Simulation summary

Formula  Method  Ta-O distance to the leaving ligand in the reactant [Å]  Total Wiberg-Mayer bond order to the leaving ligand  Relaxed force constant of the bond that breaks [N/m]  Bader charge on the leaving ligand in the reactant [e]  Electronic dissociation energy to unrelaxed fragments [kJ/mol]
gas-phase reaction TaCl4(OSiMe3) → TaCl4 + OSiMe3  PBE0-D3(BJ)  1.808  1.24  518  -0.44  574
the gas-phase reaction Ta(OtBu)5 → Ta(OtBu)4 + OtBu  PBE0-D3(BJ)  1.925  0.87  315  -0.62  533